Formula, Symmetry, Method, Result
Ca2Ni3IrSn4, P-4m2, r2SCAN, field gradient Vzz (Ir) -2.48 ×10²¹ V/m²; field gradient's asymmetry (Ir) 0.00
Ti2MnPt, #123, r2SCAN, field gradient Vzz (Pt) 14.2 ×10²¹ V/m²; field gradient's asymmetry (Pt) 0.00